## Bi1 Ge1 Sb1 Se4, freestanding sheet, bilayer, one layer rotated by 180°, Se directly above Se
rev-vdW-DF2 results
cell parameter a: 4.036 Å
mean nearest-neighbour distance: 2.805 Å
vertical distance between the top and bottom atoms: 24.68 Å
vertical separation of the two layer centers: 14.12 Å

## monoclinic Ge3 Se2 Sn1 Te2 in No. 6
LDA results
effective mass of electrons: 0.18 m0

## NaAgO in P4/nmm, 1 + 1 superlattice
HSE06 results
calculated Eg: 0.68 eV

## monoclinic Ag1 Co2 Cu1 Sn4 in No. 10
PBE results
formation energy per atom: 0.11 eV per atom

## monoclinic Al2 As1 Ga2 P2 Sb1 in No. 6
PBE+D3(BJ) results
remark: doubtful: it includes the strain energy of another functional's geometry
formation energy per atom: -0.30 eV per atom

## tetragonal Ba1 O6 Ru1 Sr1 Ti1 in No. 99, 1/1 superlattice
PBEsol results
remark: doubtful
DOS within ~0.4 eV of EF: 0.367 states/eV per atom
largest atomic spin magnetic moment: 0.003 μ_B

## As1 Br1 Zn2, freestanding sheet, bilayer, one layer rotated by 180°, Br directly above Br
r2SCAN+rVV10 results
remark: doubtful
EA: 4.31 eV

## trigonal N2 Nb1 Ta1 in No. 150
PBEsol results
formation energy per atom: -1.35 eV per atom